monoclinic Fr3Fe2Cl8 (C2/m) by r2SCAN+U+rVV10 → shear modulus 6.5 GPa, Young's modulus 17.2 GPa, Poisson ratio 0.33, density 4.09 g/cm³, hydrostatic bulk modulus 16.5 GPa, universal anisotropy index 0.88
tetragonal ordered Hf0.5Zr0.5Fe (P4/mmm) by r2SCAN → shear modulus 70.2 GPa, Young's modulus 180 GPa, Poisson ratio 0.28, density 10 g/cm³, hydrostatic bulk modulus 139 GPa, universal anisotropy index 0.56
MnCo6P4 (P-6m2) by r2SCAN → shear modulus 103 GPa, Young's modulus 268 GPa, Poisson ratio 0.29, density 7.30 g/cm³, hydrostatic bulk modulus 217 GPa, universal anisotropy index 0.08
tetragonal CaLa2MgN (P4/mmm) by r2SCAN+rVV10 → shear modulus 33.9 GPa, Young's modulus 84.3 GPa, Poisson ratio 0.24, density 4.43 g/cm³, hydrostatic bulk modulus 53.5 GPa, universal anisotropy index 0.22
Mg7Ni2In2 (Immm) by r2SCAN → shear modulus 29.4 GPa, Young's modulus 75.2 GPa, Poisson ratio 0.28, density 4.06 g/cm³, hydrostatic bulk modulus 55.9 GPa, universal anisotropy index 0.82
triclinic Mn2Ti3V(PO4)6 (P1) by r2SCAN+U → shear modulus 57.0 GPa, Young's modulus 150 GPa, Poisson ratio 0.32, density 3.25 g/cm³, hydrostatic bulk modulus 136 GPa, universal anisotropy index 0.17
tetragonal YCrAl5 (P4/mmm) by r2SCAN → shear modulus 63.5 GPa, Young's modulus 151 GPa, Poisson ratio 0.19, density 3.52 g/cm³, hydrostatic bulk modulus 80.4 GPa, universal anisotropy index 0.36
hexagonal MgAgIn (P-62m) by r2SCAN → shear modulus 13.3 GPa, Young's modulus 37.3 GPa, Poisson ratio 0.40, density 6.73 g/cm³, hydrostatic bulk modulus 59.8 GPa, universal anisotropy index 8.8
FePt3Zn (C2/c) by r2SCAN → shear modulus 64.2 GPa, Young's modulus 175 GPa, Poisson ratio 0.36, density 16.3 g/cm³, hydrostatic bulk modulus 212 GPa, universal anisotropy index 1.7
monoclinic CaTeO3 (calcium tellurite) (P2_1/c) by r2SCAN → shear modulus 20.1 GPa, Young's modulus 49.1 GPa, Poisson ratio 0.22, density 4.19 g/cm³, hydrostatic bulk modulus 24.7 GPa, universal anisotropy index 1.5
tetragonal Zr4TaRu5 (P4/mmm) by r2SCAN → shear modulus 82.3 GPa, Young's modulus 218 GPa, Poisson ratio 0.32, density 10.3 g/cm³, hydrostatic bulk modulus 205 GPa, universal anisotropy index 0.15
Nb3W3Mo2 (Immm) by r2SCAN → shear modulus 101 GPa, Young's modulus 267 GPa, Poisson ratio 0.32, density 12.9 g/cm³, hydrostatic bulk modulus 254 GPa, universal anisotropy index 0.32
tetragonal Ti2MnCoIr2Ga2 (P-4m2) by r2SCAN → shear modulus 71.4 GPa, Young's modulus 189 GPa, Poisson ratio 0.33, density 10.9 g/cm³, hydrostatic bulk modulus 182 GPa, universal anisotropy index 2.9
tetragonal Ni12Zn3Al (P4/mmm) by r2SCAN → shear modulus 83.3 GPa, Young's modulus 219 GPa, Poisson ratio 0.31, density 8.75 g/cm³, hydrostatic bulk modulus 195 GPa, universal anisotropy index 1.7
cubic FeCoAlSi (F-43m) by r2SCAN → shear modulus 137 GPa, Young's modulus 339 GPa, Poisson ratio 0.24, density 6.60 g/cm³, hydrostatic bulk modulus 215 GPa, universal anisotropy index 0.17
orthorhombic Ni(IO3)2·2H2O (Pbca) by r2SCAN+rVV10 → shear modulus 17.0 GPa, Young's modulus 42.6 GPa, Poisson ratio 0.25, density 4.18 g/cm³, hydrostatic bulk modulus 27.9 GPa, universal anisotropy index 0.47; vs expt.: density 4.01 g/cm³ (β, 298 K, pycnometry in toluene)
HfRu2Zn (P4/mmm) by r2SCAN → shear modulus 93.3 GPa, Young's modulus 243 GPa, Poisson ratio 0.30, density 12.2 g/cm³, hydrostatic bulk modulus 205 GPa, universal anisotropy index 0.05
hexagonal BaZr3N4 (P6_3/mmc) by r2SCAN → shear modulus 124 GPa, Young's modulus 305 GPa, Poisson ratio 0.23, density 7.01 g/cm³, hydrostatic bulk modulus 190 GPa, universal anisotropy index 0.06
tetragonal FeAl2S4 (iron thioaluminate) (I-42m) by r2SCAN → shear modulus 28.2 GPa, Young's modulus 71.1 GPa, Poisson ratio 0.26, density 2.70 g/cm³, hydrostatic bulk modulus 49.2 GPa, universal anisotropy index 1.4
rhombohedral Tm6UO12 (R-3) by r2SCAN → shear modulus 66.3 GPa, Young's modulus 175 GPa, Poisson ratio 0.32, density 9.44 g/cm³, hydrostatic bulk modulus 158 GPa, universal anisotropy index 0.68
monoclinic Sr5Ga6O14 (P2_1/c) by r2SCAN → shear modulus 37.5 GPa, Young's modulus 99.6 GPa, Poisson ratio 0.33, density 4.93 g/cm³, hydrostatic bulk modulus 94.6 GPa, universal anisotropy index 1.1
rhombohedral Sr4MgGa2 (R-3m) by r2SCAN → shear modulus 12.9 GPa, Young's modulus 32.7 GPa, Poisson ratio 0.27, density 3.51 g/cm³, hydrostatic bulk modulus 23.6 GPa, universal anisotropy index 0.77
low-temperature orthorhombic lanthanum cuprate by r2SCAN → shear modulus 64.8 GPa, Young's modulus 168 GPa, Poisson ratio 0.29, density 7.06 g/cm³, hydrostatic bulk modulus 132 GPa, universal anisotropy index 0.41; vs expt.: shear modulus 62.92 GPa (ceramic, corrected to zero porosity), Young's modulus 152 GPa (ceramic, corrected to zero porosity), density 7.03 g/cm³ (single crystal, annealed in N2), bulk modulus 135 GPa (orthorhombic, powder, neutron diffraction)
C9H14O4S (P-1) by r2SCAN+rVV10 → shear modulus 5.7 GPa, Young's modulus 14.9 GPa, Poisson ratio 0.31, density 1.52 g/cm³, hydrostatic bulk modulus 12.8 GPa, universal anisotropy index 3.1
hexagonal CaSc5Al3 (P6_3/mcm) by r2SCAN → shear modulus 47.7 GPa, Young's modulus 115 GPa, Poisson ratio 0.20, density 2.86 g/cm³, hydrostatic bulk modulus 63.7 GPa, universal anisotropy index 0.06
orthorhombic ordered Ba0.375Sr0.375Ca0.25 (Immm) by r2SCAN → shear modulus 4.9 GPa, Young's modulus 12.8 GPa, Poisson ratio 0.31, density 2.76 g/cm³, hydrostatic bulk modulus 11.2 GPa, universal anisotropy index 6.0
orthorhombic ScZr2Ru (Immm) by r2SCAN → shear modulus 61.7 GPa, Young's modulus 155 GPa, Poisson ratio 0.26, density 6.70 g/cm³, hydrostatic bulk modulus 107 GPa, universal anisotropy index 0.22
IrCu5 (C2/m) by r2SCAN → shear modulus 61.2 GPa, Young's modulus 166 GPa, Poisson ratio 0.35, density 11.7 g/cm³, hydrostatic bulk modulus 188 GPa, universal anisotropy index 2.2
monoclinic Mg4Ir2B3 (C2/m) by r2SCAN → shear modulus 55.1 GPa, Young's modulus 145 GPa, Poisson ratio 0.32, density 6.66 g/cm³, hydrostatic bulk modulus 127 GPa, universal anisotropy index 2.4
Mo4Cr3 (I4/mmm) by r2SCAN → shear modulus 114 GPa, Young's modulus 283 GPa, Poisson ratio 0.24, density 8.88 g/cm³, hydrostatic bulk modulus 181 GPa, universal anisotropy index 0.46
monoclinic EuGd2BeO5 (P2_1/c) by r2SCAN → shear modulus 79.6 GPa, Young's modulus 203 GPa, Poisson ratio 0.28, density 8.51 g/cm³, hydrostatic bulk modulus 148 GPa, universal anisotropy index 0.21
monoclinic MnZr4Te8 (C2/m) by r2SCAN+rVV10 → shear modulus 29.9 GPa, Young's modulus 72.6 GPa, Poisson ratio 0.21, density 6.45 g/cm³, hydrostatic bulk modulus 41.7 GPa, universal anisotropy index 0.32